Simulation summary

1. NbRe5Te8 (P1, #1), (110) face: r2SCAN+rVV10 E_surf 0.51 J/m^2
2. V2WO8 (Pmmn, #59), (001) face: r2SCAN+rVV10 E_surf 0.38 J/m^2
3. ZnTi6N4 (Cmcm, #63), (130) face: DFT (r2SCAN) E_surf 1.75 J/m^2
4. CdZnTeSe (R3m, #160), (01-15) face: r2SCAN+rVV10 (remark: may be polar) E_surf 0.61 J/m^2